| Compound | System | Method | Remark | Mean energy of the lowest Nb d majority-channel level in the conduction band above the VB edge [eV] | Lowest majority-spin conduction-band Nb d level, bottom relative to E$_{VBM}$ [eV] | Upper band edge of the lowest majority-channel Nb d state in the conduction band relative to the VBM [eV] | Occupation of the lowest majority-spin Nb d state in the CB [%] | PDOS weight on Nb of the lowest majority-spin Nb-d conduction-band level [%] |
|---|---|---|---|---|---|---|---|---|
| MgZnO2 (Pmc21) with Nb on 3.12% of the Mg sites (6.6×10²⁰ cm⁻³) | ordered alloy, periodic array of neutral dopants, at the undoped r2SCAN lattice, no spin-orbit coupling | LAK on r2SCAN geometries | not checked against measurements | 2.91 | 2.89 | 2.94 | 100 | 80 |